Simulation summary

Formula & Symmetry & System & Functional & Remark & Result \\
\hline
SiO2 on 4H-SiC(1-100) & - & C atom (bonded to 1 O at 1.53 Å and 3 Si at 1.89 to 1.92 Å; 2.2 Å from the defect's centre; 1.1 Å into the 4H-SiC from the interface) at interstitial H (charge +1; 0.5 Å into the amorphous SiO2 from the interface) in a stack & HSE06 ΔSCF & atoms' shifts narrowly missed their lab check; one small model of the interface & C 1s core-level shift relative to the same atom in the defect-free structure 1.23 eV \\
hydroxylated monoclinic ZrO2(-111), with 4.5 bridging OH per nm² & - & C atom (in C9H24N3Zr; bonded to 2 H, N and C; one of 3 alike) of the adsorbed product of the step O-H* + Zr(NEtMe)4 → O-Zr(NEtMe)3* + HNEtMe, coverage 0.75 per nm² & r2SCAN ΔSCF on r2SCAN+rVV10 geometries & not checked against measurements; the product may have lower forms & core-level C 1s binding-energy shift (relative to C bonded to 2 H, N and C in gaseous Zr(NEtMe)4) -0.62 eV; initial-state part of the C 1s shift (relative to C bonded to 2 H, N and C in gaseous Zr(NEtMe)4) 0.46 eV; final-state (screening) part of the C 1s shift (relative to C bonded to 2 H, N and C in gaseous Zr(NEtMe)4) -1.08 eV \\
clean NiAl(110) surface & - & C atom (bonded to 2 H, C and S) of intact adsorbed EtSH, coverage 1.08 × 10¹⁴ cm⁻² & PBEsol ΔSCF on r2SCAN+rVV10 geometries & not checked against measurements & core-level C 1s binding-energy shift (relative to C bonded to 2 H, C and S in gaseous EtSH, after adding the adsorbate-free surface's work function) -1.43 eV \\
(101) surface of α-cristobalite SiO2 with a single-silanol density of 4.9 nm⁻² & - & C atom (in C12H34HfN4; bonded to 3 H and N; C-N 1.45 Å) of reacted Hf(NEtMe)4 (turned into C12H34HfN4 (with H2 from the slab, on O)), coverage 0.61 × 10¹⁴ cm⁻² & PBEsol ΔSCF on r2SCAN+rVV10 geometries & not checked against measurements; other products may be lower & XPS chemical shift of C 1s referenced to C bonded to 3 H and one N in TEMAHf vapor 1.32 eV \\
AlN(10-10) slab with each top Al terminated by a single NH2 and each top N by a single H & - & C atom (in C9H24HfN3; bonded to 3 H and N; one of 3 alike) of the adsorbed product of the step N-H* + Hf(NEtMe)4 → N-Hf(NEtMe)3* + HNEtMe, coverage 1.08 × 10¹⁴ cm⁻² & HSE06 ΔSCF on r2SCAN+rVV10 geometries & not checked against measurements; the product may have lower forms & XPS chemical shift of C 1s referenced to C bonded to 3 H and one N in TEMAHf vapor -1.53 eV \\
bare Ir(111) & - & C atom (in C2H6Si; bonded to 3 H and Si; one of 2 alike) of the adsorbed product of the step SiMe3* → SiMe2* + Me* (earlier: SiMe3(NMe2) dissociates at its bond to NMe2), coverage 0.98 per nm² & PBEsol ΔSCF on r2SCAN+rVV10 geometries & not checked against measurements; the product may have lower forms & shift in carbon 1s binding energy, after adding the work function of the surface without adsorbate, from that of C bonded to 3 H and one Si in N,N-dimethyltrimethylsilylamine vapour -0.69 eV \\
hydroxylated monoclinic HfO2(-111) surface (2.3 terminal OH/nm², 2.3 bridging OH/nm²) & - & C atom (in C9H17HfN2O3; bonded to H, O and 2 C; one of 2 alike) of the adsorbed product of the step O-Hf(C5H5)(NMe2)2* + O3 → O-Hf(NMe2)2(C5H5O3)* (earlier: HfCp(NMe2)3 binds at O-H and loses NMe2 as HNMe2), coverage 0.76 × 10¹⁴ cm⁻² & HSE06 ΔSCF on r2SCAN+rVV10 geometries & not checked against measurements; the product may have lower forms & C 1s binding energy shift relative to C bonded to H, 2 C and Hf in gas-phase HfCp(NMe2)3 1.57 eV \\
β-Si3N4(0001) with 6.0 NH2 and 6.0 NH per nm² & - & C atom (in C4H12NSi; bonded to N and 3 C) of the adsorbed product of the step N-H* + SiH2(NHtBu)2 → N-SiH2(NHtBu)* + tBuNH2, coverage 0.67 per nm² & HSE06 ΔSCF on r2SCAN+rVV10 geometries & not checked against measurements; the product may have lower forms & core-level C 1s binding-energy shift (relative to C bonded to N and 3 C in gaseous SiH2(NHtBu)2) -0.87 eV \\
diamond cubic silicon & - & C_i-B_Si associate, charge +1, atom: C with 1 B at 1.42 Å and 3 Si at 2.04 to 2.05 Å, part of the defect & HSE06 ΔSCF on r2SCAN geometries & such values missed their lab check; one k-point can split like atoms by about 0.3 eV & C 1s core-level binding energy shift relative to substitutional C on the Si site in charge state 0 0.22 eV \\
hydroxylated α-Al2O3(0001), with 15.3 bridging OH per nm² & - & C atom (in CH3Al; bonded to 3 H and Al) of the adsorbed product of the step O-H* + O-AlMe2* → (O)2AlMe* + CH4 (earlier: AlMe3 monomer binds at O-H and loses Me as CH4), coverage 0.73 per nm² & r2SCAN ΔSCF on r2SCAN+rVV10 geometries & not checked against measurements; the product may have lower forms & ΔE_B(C 1s) relative to gaseous Me3Al (reference C bound to 3 H and Al) -1.33 eV; initial-state contribution to the C 1s core-level shift relative to C bonded to 3 H and Al in gas-phase AlMe3 -0.65 eV; final-state (screening) part of the C 1s shift (relative to C bonded to 3 H and Al in gaseous AlMe3) -0.68 eV \\
bare NiSi(010), in the setting Pnma, whose b is the shortest axis & - & C atom (bonded to H and 2 C, and to Si of the surface) of intact adsorbed Pt(MeCp)Me3, coverage 0.89 per nm² & r2SCAN ΔSCF on r2SCAN+rVV10 geometries & not checked against measurements; the thin slab distorts; the surface is metastable, as it has a lower form; partly dissociated, with a bond stretched by over 18%; at best metastable, as a reacted form is lower & core-level C 1s binding-energy shift (relative to C bonded to H, 2 C and Pt in gaseous Pt(MeCp)Me3, 1.41, 1.43 and 2.33 Å from its heavy neighbours, after adding the adsorbate-free surface's work function) -1.00 eV; initial-state part of the C 1s shift (relative to C bonded to H, 2 C and Pt in gaseous Pt(MeCp)Me3, 1.41, 1.43 and 2.33 Å from its heavy neighbours, after adding the adsorbate-free surface's work function) 0.88 eV; final-state (screening) part of the C 1s shift (relative to C bonded to H, 2 C and Pt in gaseous Pt(MeCp)Me3, 1.41, 1.43 and 2.33 Å from its heavy neighbours, after adding the adsorbate-free surface's work function) -1.88 eV \\
0.5 ML O(3-fold hollow)/Mo(110)-(2×1) & - & C atom (bonded to 3 F and C) of intact adsorbed CF3COOH, coverage 0.89 × 10¹⁴ cm⁻² & RPBE ΔSCF on r2SCAN+rVV10 geometries & not checked against measurements; at best metastable, as a reacted form is lower & chemical shift of the carbon 1s binding energy relative to C with 3 F and one C as neighbours in CF3COOH vapour after adding the work function of the surface without adsorbate -1.78 eV \\
O(2×2)/Ru(0001) surface with hcp-site O at 1/4 ML coverage & - & C atom (bonded to 3 H and N; C-N 1.40 Å; one of 3 alike) of intact adsorbed Al(NMe2)3, coverage 0.99 × 10¹⁴ cm⁻² & r2SCAN ΔSCF on r2SCAN+rVV10 geometries & not checked against measurements & core-level C 1s binding-energy shift (relative to C bonded to 3 H and N in gaseous Al(NMe2)3, after adding the adsorbate-free surface's work function) -0.83 eV; initial-state part of the C 1s shift (relative to C bonded to 3 H and N in gaseous Al(NMe2)3, after adding the adsorbate-free surface's work function) 1.93 eV; final-state (screening) part of the C 1s shift (relative to C bonded to 3 H and N in gaseous Al(NMe2)3, after adding the adsorbate-free surface's work function) -2.76 eV \\
bare RuAl(110) & - & C atom (in CO; bonded to O, and to 2 Ru and Al of the surface) of reacted Mo(CO)6 (split into C5MoO5 (on Al and Ru) and CO (on Al and Ru)), coverage 1.00 per nm² & r2SCAN ΔSCF on r2SCAN+rVV10 geometries & not checked against measurements; other products may be lower & chemical shift ΔE_b of the C 1s photoelectron line after adding the work function of the surface without adsorbates, taking C attached to O and Mo in gas-phase Mo hexacarbonyl as zero -3.16 eV; initial-state part of the C 1s shift (relative to C bonded to O and Mo in gaseous hexacarbonylmolybdenum, after adding the adsorbate-free surface's work function) -0.36 eV; final-state (screening) part of the C 1s shift (relative to C bonded to O and Mo in gaseous hexacarbonylmolybdenum, after adding the adsorbate-free surface's work function) -2.80 eV \\
cubic magnesium oxide & Fm-3m, no. 225 & C_O center, charge +4, atom: C with 3 O at 1.47 Å and 4 Mg at 2.14 to 2.24 Å, part of the defect & r2SCAN ΔSCF & such values missed their lab check & C 1s core-level binding energy shift relative to substitutional C on the O site in charge state -2 12.97 eV; initial-state component of the C 1s XPS chemical shift, referenced to carbon substituting for oxygen in the -2 charge state 12.33 eV; final-state component of the C 1s CLS (vs. C_O with q = -2) 0.64 eV \\
bare amorphous InGaZnO4 substrate & - & C atom (in C2H5; bonded to 2 H and C, and to Ga of the surface) of reacted GaEt3 (split into C4H10Ga (on O) and C2H5 (on Ga)), coverage 0.86 × 10¹⁴ cm⁻² & r2SCAN ΔSCF on r2SCAN+rVV10 geometries & not checked against measurements; one small patch, and a learned potential made the glass; other products may be lower & core-level C 1s binding-energy shift (relative to C bonded to 2 H, C and Ga in gaseous GaEt3) -0.06 eV; initial-state part of the C 1s shift (relative to C bonded to 2 H, C and Ga in gaseous GaEt3) 1.21 eV; final-state (screening) part of the C 1s shift (relative to C bonded to 2 H, C and Ga in gaseous GaEt3) -1.27 eV \\